DFT results

r2SCAN predicts that Heusler Ru2TaAl (space group Fm-3m) has a mass per unit volume of 11.73 g/cm^3, an energy above the convex hull of competing phases of -205 meV/atom, a cohesive energy (E_coh) of 6.87 eV atom⁻¹ and a density of states at the Fermi level of 0.01 per eV per atom. r2SCAN+U predicts that Th2NpO6 (space group P-3m1) has a mass per unit volume of 10.33 g/cm^3 and an energy above the convex hull of competing phases of 8 meV/atom. r2SCAN+rVV10 predicts that tetragonal rubidium indium antimonide Rb8In27Sb19 (space group P-4) has a mass per unit volume of 5.56 g/cm^3, an energy above the convex hull of competing phases of 6 meV/atom and a cohesive energy (E_coh) of 2.75 eV atom⁻¹. r2SCAN predicts that orthorhombic ScSbO3 (space group Pnma) has a mass per unit volume of 5.55 g/cm^3, an energy above the convex hull of competing phases of 154 meV/atom and a cohesive energy (E_coh) of 5.50 eV atom⁻¹. r2SCAN+rVV10 gives C29H4 (space group P-1) a mass per unit volume of 2.16 g/cm^3, an energy above the convex hull of competing phases of 33 meV/atom and a cohesive energy (E_coh) of 7.06 eV atom⁻¹. r2SCAN+rVV10 predicts that rhombohedral SiSF8 (space group R3m) has a mass per unit volume of 2.47 g/cm^3, an energy above the convex hull of competing phases of 72 meV/atom and a cohesive energy (E_coh) of 4.04 eV atom⁻¹. r2SCAN predicts that cubic Cs2NaSbF6 (space group Fm-3m) has a mass per unit volume of 4.66 g/cm^3, an energy above the convex hull of competing phases of 64 meV/atom and a cohesive energy (E_coh) of 3.82 eV atom⁻¹. r2SCAN+rVV10 predicts that hexagonal neodymium indium oxide NdInO3 (space group P6_3cm) has a mass per unit volume of 6.81 g/cm^3 and an energy above the convex hull of competing phases of 19 meV/atom. r2SCAN+rVV10 predicts that rhombohedral scandium indium nitride ScInN2 (space group R-3m) has a mass per unit volume of 6.54 g/cm^3, an energy above the convex hull of competing phases of 101 meV/atom and a cohesive energy (E_coh) of 5.21 eV atom⁻¹. optB86b-vdW gives orthorhombic Pt-Zn-Ga compound Pt3Zn2Ga (space group Pmmm) a mass per unit volume of 14.98 g/cm^3 and a density of states at the Fermi level of 0.241 per eV per atom. r2SCAN+rVV10 predicts that MgGa2Te4 (space group P-42m) has a mass per unit volume of 5.03 g/cm^3, an energy above the convex hull of competing phases of 20 meV/atom and a cohesive energy (E_coh) of 3.11 eV atom⁻¹. r2SCAN+rVV10 gives wurtzite GaAs (space group P6_3mc) a mass per unit volume of 5.34 g/cm^3, an energy above the convex hull of competing phases of 12 meV/atom and a cohesive energy (E_coh) of 3.48 eV atom⁻¹. Measurements on GaAs (F-43m) find a density of 5.31 g/cm³ (crystalline) and a cohesive energy of 3.372 eV per atom (atomization energy per formula unit). r2SCAN+rVV10 predicts that tetragonal indium aluminum selenide InAlSe2 (space group I4/mcm) has a mass per unit volume of 4.91 g/cm^3, an energy above the convex hull of competing phases of 50 meV/atom and a cohesive energy (E_coh) of 3.73 eV atom⁻¹. r2SCAN gives monoclinic copper magnesium niobium telluride Cu4MgNb2Te8 (space group C2) a mass per unit volume of 5.49 g/cm^3, an energy above the convex hull of competing phases of 65 meV/atom and a cohesive energy (E_coh) of 3.62 eV atom⁻¹. rev-vdW-DF2 predicts that rhombohedral scandium titanium hydride ScTiH4 (space group R-3m) has a mass per unit volume of 3.37 g/cm^3, an energy above the convex hull of competing phases of 19 meV/atom and a density of states at the Fermi level of 0.38 per eV per atom. PBEsol gives orthorhombic HfTaCP (space group Pnnm) a mass per unit volume of 12.05 g/cm^3, an energy above the convex hull of competing phases of 1 meV/atom and a density of states at the Fermi level of 0.137 per eV per atom.